{"compound": "Mn3Pd", "space_group": "Pm-3m", "method": "DFT (PBE)", "remark": "not the ground state", "total magnetic moment per atom [Bohr magnetons per atom]": 0.38}